Calculated properties

With rigid-ion Morse (force field), we obtain for BaO6SrTi2 (space group P4/mmm, #123) (remark: without LO-TO splitting) a highest Γ-point phonon frequency of 697 1/cm.
Calculations on CdSn3Cu2O6 (space group P4mm) with HSE06 yield a calculated band gap of 0.00 eV.
With r2SCAN+D3(BJ), we obtain for LuYAl2O6 (space group Imm2) a static dielectric constant of 24.6.
With HSEsol, we obtain for AuBr4Ga (space group C2/m, #12) a calculated band gap of 2.64 eV.